First-principles data

We ran r²SCAN on Co6 Ru1 in Cmcm (remark: doubtful: it includes the strain energy of another functional's geometry) and found that its E$_{f}$ is 0.32 eV/atom.
We ran GGA-PBEsol on ordered InP$_{0.5}$Sb$_{0.5}$ in R3m (in the In$_{2}$AsSb lattice) and found that its mean nearest-neighbour distance is 2.676 Å and its average nearest-neighbor distance at the 4-coordinate P site is 2.657 Å.
When Cu2 Li1 P2 in I4/mmm (uniaxial [001] strain of -1.2%) is calculated with GGA-PBEsol, the DOS near E$_{F}$ (about ±0.2 eV) is 0.200 states/eV per atom.
We ran GGA-PBE on Al2 La1 O6 Y1 in R32 and found that its unit cell dimension a is 5.362 Å, its lattice parameter c is 13.00 Å, its mass per unit volume is 5.813 g/cm3, its mean nearest-neighbour distance is 2.003 Å, its minimum first-shell distance around Al is 1.907 Å and its longest Al bond length in the first coordination shell is 1.932 Å.